Calculated properties

Formula & Case & Method & Remark & Result \\
\hline
amorphous InGaZnO4 of low density (5.53 g/cm³) & In atom (bonded to 6 O at 2.11 to 2.40 Å), defect-free, quenched sample 4 & r2SCAN with semicore states & such values missed their lab check, which had only other elements; a learned potential made the glass & quadrupole coupling constant C_Q of ¹¹⁵In 232 MHz \\
non-crystalline In–Ga–Zn oxide with [In]:[Ga]:[Zn] = 2:1:1 & In atom (bonded to 5 O; to 6 O without the defect; 2.20 Å from the defect) at an O vacancy (charge 0; the missing O was bonded to 2 In, 1 Ga and 1 Zn; nearest metals Ga at 1.7 Å, In at 2.0 Å, In at 2.2 Å, Zn at 2.2 Å and Zn at 3.1 Å) & HSE06 on r2SCAN geometries & such values missed their lab check, which had only other elements; a learned potential made the glass; it may ionize in a larger cell & quadrupole coupling constant C_Q of ¹¹⁵In -146 MHz \\
amorphous In2O3 & In atom (neighbours O at 2.15, 2.18, 2.19 and 2.42 Å; H at 1.80 Å; nearest metal In at 3.19 Å; 1.8 Å from the defect) at an O vacancy holding two H (charge +2; as one H on metal and a hydroxyl; the missing O was bonded to 4 In; nearest metals In at 2.0 Å, In at 2.3 Å, In at 2.4 Å, In at 3.0 Å and In at 3.7 Å) & LAK on r2SCAN geometries & such values missed their lab check, which had only other elements; a learned potential made the glass & quadrupole coupling constant C_Q of ¹¹⁵In -336 MHz; EFG asymmetry parameter η 0.51 \\
non-crystalline In–Ga–Zn oxide with [In]:[Ga]:[Zn] = 4:1:1 & In atom (bonded to 5 O at 2.05 to 2.30 Å), quenched structure 1, no defects & HSE06 on r2SCAN geometries & such values missed their lab check, which had only other elements; a learned potential made the glass & quadrupole coupling constant C_Q of ¹¹⁵In 122 MHz \\
non-crystalline In–Ga–Zn oxide with [In]:[Ga]:[Zn] = 5:1:3 & In atom (bonded to 6 O; to 5 O without the defect; 3.31 Å from the defect) at interstitial H (charge -1; as H on metal; nearest metals In at 1.8 Å, In at 2.1 Å, Zn at 2.3 Å, In at 3.2 Å and In at 3.3 Å) & LAK on r2SCAN geometries & such values missed their lab check, which had only other elements; a learned potential made the glass; usually not the lowest form at this charge; includes a lasting rearrangement of the glass & quadrupole coupling constant C_Q of ¹¹⁵In 181 MHz \\
amorphous In-Ga-Zn oxide (In:Ga:Zn = 3:1:1) & In atom (bonded to 6 O; 3.40 Å from the defect) at an O vacancy holding one H (charge +1; as H on metal; the missing O was bonded to 2 In, 1 Ga and 1 Zn; nearest metals Ga at 1.9 Å, In at 2.4 Å, In at 2.5 Å, Zn at 2.6 Å and In at 3.4 Å) & r²SCAN & such values missed their lab check, which had only other elements; a learned potential made the glass & quadrupole coupling constant C_Q of ¹¹⁵In -251 MHz; EFG asymmetry parameter η 0.65 \\